DFT results

Within r2SCAN, SrCaHf2O6 (space group Imm2) is found to have a total magnetic moment per atom of 0.00 μ_B/atom.

B2 RuGa (space group Pm-3m) was studied in derived from VASP (r2SCAN), and from the RPA on the lowest face (on RPBE's orbitals, with r2SCAN's relaxation), where its product of shear modulus and interatomic spacing divided by the surface energy in the random phase approximation equals 11.23.

Within r2SCAN, the (110) surface of Rh3CuAl2 (space group P4/mmm) is found to have a r2SCAN energy change on adsorption of H₂O without dissociation of -0.43 eV.

Within r2SCAN, ZB GaAs is found to have an electronic dielectric permittivity εel (r2SCAN meta-GGA) of 11.67. Measurements on it find an electronic permittivity of 10.89 (300 K).